DFT results

Crystal  Space group  Functional  Result
Ag2YGaGeO6  C2  DFT-HSE06  lattice constant a 5.351 Å; lattice constant b 9.333 Å; lattice constant c 6.355 Å; density 5.771 g/cm³; mean distance to the nearest neighbour 1.984 Å; β of the conventional cell 100.1 °
BiN$_{2}$F$_{5}$  Immm  HSE06+D3  lattice constant a 4.272 Å; lattice constant b 7.634 Å; lattice constant c 9.023 Å; density 3.747 g/cm³; mean distance to the nearest neighbour 1.765 Å; shortest distance from Bi to its first shell of neighbours 1.957 Å